Simulation summary

La₂Au₄CdGe (R3̄m) was studied in DFT (PBEsol), where its E_form equals -0.60 eV per atom. Within DFT (PBE), InGaTe₂ (I222) (+1.5% uniaxial strain parallel to [100]) is found to have a cell parameter a of 7.090 Å, a lattice parameter b of 8.336 Å, a cell length c of 8.430 Å, a calculated density of 5.862 g/cm3, a mean nearest-neighbor separation of 2.913 Å and a shortest Ga–X distance (X in the first shell) of 2.693 Å. Tl4Ga4SSe7 (Pm) was studied in PET-OMat-S+D3(BJ) (machine-learned potential), where its atomic volume equals 27.0 Å³/atom. Within PET-MAD-S 1.6 (machine-learned potential), Hf4NbN5 (I4/mmm) is found to have an E_form of -1.77 eV per atom.